## Al5 Co1 Mn4 (P4/mmm, no. 123)
r2SCAN results
calculated band gap: 0.00 eV

## ordered Cd₀.₅Hg₀.₅S (Pna2₁, no. 33), +1.5% biaxial strain in the (001) plane, other dimensions held
HSE06 results
calculated band gap: 1.24 eV

## Ac1 In1 O1 Se2 (P4/nmm, no. 129)
HSE06 results
calculated band gap: 1.91 eV

## Mn4 Ta1 Ti3 (C2/m, no. 12)
r2SCAN results
calculated band gap: 0.00 eV

## Mg1 Pt4 Ta2 Zn1 (R3̄m, no. 166), on the lattice of MgHf2Pt4Zn
r2SCAN results
calculated band gap: 0.00 eV

## Hf2 Rh3 Ru1 Zr2 (Pm, no. 6), Amm2 order with 40% unlike pairs
r2SCAN results
calculated band gap: 0.00 eV

## LaPd2Al2 (P4/nmm), +1.5% biaxial strain in the (001) plane, other dimensions held
HSE06 results
calculated band gap: 0.00 eV

## zinc polonide (ZnPo) (P6₃mc, no. 186), +2% biaxial strain in the (0001) plane
SG4 results
calculated band gap: 0.00 eV

## Tl2MnSnTe4 (I-42m), -1% biaxial strain in the (001) plane
evGW0@r²SCAN results
calculated band gap: 1.04 eV

## C6H12AgN2O8 (P-1), +2.4% biaxial strain in the (001) plane
HSE06+D3(BJ) results
calculated band gap: 0.00 eV

## B1 Ga1 Zr4 (P4/mcc, no. 124)
LDA results
calculated band gap: 0.00 eV

## Bi1 Hg3 I3 (Pm, no. 6)
HSE12 results
calculated band gap: 0.28 eV